formula  space group  case  functional  remark  result
V2Al3  C2/m  -  DFT-HSE06  -  wavenumber of the lowest-lying optical phonon at the Brillouin zone centre (negative if imaginary) 192.3 cm⁻¹
SrZrO3  R3c  -  DFT-r2SCAN  doubtful  wavenumber of the lowest-lying optical phonon at the Brillouin zone centre (negative if imaginary) -39.99 cm⁻¹; average ε_∞ 4.239; long-wavelength index of refraction (isotropic average) 2.059; refractive index difference n_e − n_o -0.029
Te  P3121  -  PBEsol+D3(BJ)  doubtful: it relaxed to a cell whose proportions differ from the given one's by over 8%  wavenumber of the lowest-lying optical phonon at the Brillouin zone centre (negative if imaginary) 75.48 cm⁻¹
Ge3Si  Pmma  +1.5% biaxial strain in the (010) plane  DFT-PBEsol  -  wavenumber of the lowest-lying optical phonon at the Brillouin zone centre (negative if imaginary) 66.26 cm⁻¹
In4P2AsSb  P3m1  -3% biaxial strain in the (0001) plane  GFN1-xTB (tight binding)  -  wavenumber of the lowest-lying optical phonon at the Brillouin zone centre (negative if imaginary) -25.68 cm⁻¹
InAl3N2Sb2  Cm  -  DFT-PBEsol  -  wavenumber of the lowest-lying optical phonon at the Brillouin zone centre (negative if imaginary) 28.59 cm⁻¹
Y3InN  Pm-3m  +0.75% biaxial strain in the (001) plane  DFT-r2SCAN  -  wavenumber of the lowest-lying optical phonon at the Brillouin zone centre (negative if imaginary) 110.4 cm⁻¹; phonon-limited basal-plane resistivity at 300 K 25.60 μΩ·cm; phonon-limited resistivity along the c axis at 300 K 25.93 μΩ·cm; electron-phonon coupling constant λ 0.214; electronic mean free path at T = 300 K 9.515 nm
Al4Se3S2  C2/m  on the lattice of In4Se3S2  DFT-PBEsol  -  wavenumber of the lowest-lying optical phonon at the Brillouin zone centre (negative if imaginary) -46.51 cm⁻¹